Ti(CH3)2Cl2(a) + H(a) → Ti(CH3)Cl2(a) + CH4(a) on Al3Ti(110) (Al-terminated) by harmonic transition-state theory on r2SCAN+rVV10//rev-vdW-DF2 (remark: the same calculation in rev-vdW-DF2 missed its lab check on barriers) => base-10 logarithm of the per-site forward rate constant in s⁻¹ at 200 °C and unit coverages 2.6, base-10 logarithm of the per-site forward rate constant in s⁻¹ at 300 °C and unit coverages 4.5, base-10 logarithm of the per-site forward rate constant in s⁻¹ at 400 °C and unit coverages 5.8
aqueous complexation of [Ru(H2O)6]³⁺ with the dianion C5H7NO4²⁻ yielding [Ru(C5H8NO4)(OH)(H2O)3]⁺ plus 2 H2O, ligand, in any protonation state: L-glutamate by PBE0-D3(BJ)/SMD//B3LYP-D4 with no outer waters (remark: the same calculation in ωB97M-V/SMD missed its lab check; the method's mean absolute error on like measurements is 8.8 log units) => log10 of the complex formation constant at 25 °C 41.9
amorphous In-Ga-Zn oxide (In:Ga:Zn = 1:2:1), O atom (bonded to 3 Ga; 3.82 Å from the defect) at interstitial H (charge -1; as a hydroxyl; nearest metals Ga at 2.4 Å, Zn at 2.5 Å, Zn at 2.5 Å, In at 2.6 Å and Ga at 2.8 Å) by HSE06 on r2SCAN geometries (remark: such values missed their lab check; a learned potential made the glass; metals trap two of the electrons, and in HSE06 such forms are almost never as stable as charge +1) => electric quadrupole coupling constant C_Q of the O-17 nucleus 5.46 MHz
α-quartz silica, complex of a H interstitial defect and a native O interstitial, defect charge -1, C1 point symmetry by HSE06 at r2SCAN's lattice => length of the defect's H-O bond 0.954 angstrom, H···O distance from the defect H atom to the nearest acceptor it points toward 2.124 angstrom, shortest O–Si bond length at the defect 1.578 angstrom
amorphous HfO2 with 6.7 OH/nm², reaction Ru(PhEt)(Et-chd) → Ru(PhEt)* + Et-chd (Ru(PhEt)(Et-chd) = (1-ethyl-1,4-cyclohexadiene)(ethylbenzene)ruthenium), lateral cell area 1.19 nm², under 10 Pa of gas by transition-state theory on HSE06-D3(BJ)//r2SCAN+rVV10 (remark: r2SCAN+rVV10 missed its lab check on sticking probabilities; a higher saddle may lie on the way; a lower path may exist; a structure isn't fully relaxed; crowded by its periodic images; one patch of a glass that a learned potential made; the saddle may be that of another motion; with estimated vibrations) => log10 of the surface reaction rate constant relative to the adsorbed state, k in s⁻¹, T = 250 °C -12.2
IGZO (InGaZnO4) (space group P2/m), complex of a Li-on-Zn substitution and an O-site vacancy, row-ordered Ga/Zn, charge state -1, at the O site coordinated by 1 Zn (1.98 Å) and 3 In (2.15–2.17 Å) by DFT-r2SCAN (remark: such values missed their lab check, which had only other elements) => initial-state shift in In 3d core-electron binding energy (ΔCEBE) from its perfect-crystal value, for a single atom 2.7 Å from the defect center 0.01 eV, average change in indium 3d binding energy from its perfect-crystal value for 2 atoms 2.8 Å from the defect center (initial-state approximation) 0.04 eV, average change in zinc 2p binding energy from its perfect-crystal value for 2 atoms 3.4 Å from the defect center (initial-state approximation) -0.32 eV, average change in gallium 2p binding energy from its perfect-crystal value for 2 atoms 3.4 Å from the defect center (initial-state approximation) -0.35 eV, average change in gallium 2p binding energy from its perfect-crystal value for 2 atoms 3.8 Å from the defect center (initial-state approximation) -0.35 eV, initial-state shift in Zn 2p core-electron binding energy (ΔCEBE) from its perfect-crystal value, for a single atom 3.9 Å from the defect center -0.29 eV
S-site Al in free-standing 2H-WS2 single layer by r2SCAN+rVV10 (remark: a lower bound, as the guest's own compounds aren't counted; not checked against measurements) => formation energy at q = 0 under tungsten-rich conditions with face-centered cubic aluminum as the Al source 2.97 eV, formation energy at q = 0 under sulfur-rich conditions with face-centered cubic aluminum as the Al source 4.24 eV
zinc blende indium arsenide (space group F-43m), Ga-on-In substitution, neutral, defect concentration 1 × 10²⁰ cm⁻³ by r2SCAN + T-matrix and Boltzmann transport (remark: this method missed its lab check; the host's gap nearly or wholly closes in this functional) => average phonon-defect relaxation rate 1/τ at 0.5 THz, mass mismatch only 0.0097 ns⁻¹, average phonon-defect relaxation rate 1/τ at 1 THz, mass mismatch only 0.24 ns⁻¹, average phonon-defect relaxation rate 1/τ at 1.5 THz, mass mismatch only 3.7 ns⁻¹, average phonon-defect relaxation rate 1/τ at 2 THz, mass mismatch only 11 ns⁻¹